formula & system & theory & remark & result \\
\hline
bilayer of H-MoSeTe (Te-Mo-Se from the bottom) on H-MoSeTe (Se-Mo-Te from the bottom) in AbA CbC stacking & sites lettered from the bottom, anions in capitals & DFT (LDA) & not checked against measurements & total energy relative to the AbA BaB configuration 65.23 meV per unit cell; interlayer separation measured between the facing planes of atoms 3.727 angstrom; interlayer shear mode (SM) frequency for rigid layers 5.6 cm^-1; rigid-layer breathing mode frequency 21.3 cm^-1 \\
amorphous InGaZnO$_4$ with 6.9 OH groups/nm² & O atom (in a molecule with no bond to the surface; bonded to C; one of 2 alike) of intact adsorbed CoCp(CO)2, coverage 0.86 per nm² & r2SCAN+rVV10 & one small patch, and a learned potential made the glass; the surface is metastable, as it has a lower form & d_O-C 1.15 angstrom; height along the surface normal, measured from the adsorbate-free slab's topmost heavy atom 0.3 angstrom \\